## C₇H₁₁N₃O (P2₁/m)
r²SCAN+rVV10 results
n(C 2p) per atom summed over filled states: 2.8
barycentre of the filled part of the C 2p band referenced to the valence band edge Ev: -5.17 eV
n(H 1s) per atom summed over filled states: 0.7
barycentre of the filled part of the H 1s band referenced to the valence band edge Ev: -5.85 eV
n(O 2p) per atom summed over filled states: 4.7
barycentre of the filled part of the O 2p band referenced to the valence band edge Ev: -3.48 eV

## bismuth zirconium telluride BiZr₄Te₃ (Pmmn)
r²SCAN+rVV10 results
principal EFG component Vzz at the Bi site: 25.7 ×10²¹ V/m²
Bi quadrupolar asymmetry parameter ηQ: 0.04
magnitude of e²qQ/h at the Bi site: 262 MHz
highest nuclear quadrupole resonance frequency of bismuth: 43.7 MHz

## Ti-Ga compound TiGa₃ (I4/mmm)
r²SCAN results
ρλ along the worst axis: 31.8 ×10⁻¹⁶ Ω m²

## La-Pt-In compound LaPt₄In₆ (I4̄2m)
r²SCAN results
La 5d contribution to N(EF) in states per eV per La atom: 0.25
La 4f contribution to N(EF) in states per eV per La atom: 0.021
Pt 5d contribution to N(EF) in states per eV per Pt atom: 0.13
In 5s contribution to N(EF) in states per eV per In atom: 0.016
In 5p contribution to N(EF) in states per eV per In atom: 0.16

## Ca-Ir-Al compound CaIrAl₂ (Pnma)
r²SCAN results
ρλ along the worst axis: 93.4 ×10⁻¹⁶ Ω m²

## RhSbSe (P2₁3)
r²SCAN results
cell volume per atom: 20 Å^3/atom

## La₆AsTe₃S₂ (C2/m)
r²SCAN+rVV10 results
La–S nearest-neighbor distance: 2.95 Å
La–As nearest-neighbor distance: 2.99 Å
La–Te nearest-neighbor distance: 3.25 Å

## CaMn2(P2O7)2 (P1)
r²SCAN+U results
B/G ratio: 1.71
vl: 5.51 km s⁻¹
vt: 3.16 km s⁻¹
mean acoustic wave velocity: 3.51 km s⁻¹
Debye temperature (ΘD): 445 K
minimum lattice contribution to the thermal conductivity: 1.2 W/m-K

## CoScO₃ perovskite
r²SCAN+U results
energy separation between the two highest valence bands: 0.00 eV

## Hf-Fe-Ga compound Hf₂FeGa (P4/mmm)
r²SCAN results
ε″ (interband, 3 eV): 20
ε″ (interband, 5 eV): 10

## Fe₃Cr₂Ti(PO₄)₆ (P1)
r²SCAN+U results
P–O nearest-neighbor distance: 1.50 Å
Ti–O nearest-neighbor distance: 1.87 Å
Fe–O nearest-neighbor distance: 1.91 Å
Cr–O nearest-neighbor distance: 2.03 Å

## Sc-Rh-Pd-Ga compound Sc₄RhPd₂Ga (R3̄m)
r²SCAN results
second-order elastic constant C11: 174 GPa
second-order elastic constant C12: 92.2 GPa
second-order elastic constant C13: 82.8 GPa
second-order elastic constant C33: 185 GPa
second-order elastic constant C44: 37.8 GPa
second-order elastic constant C14: -9.1 GPa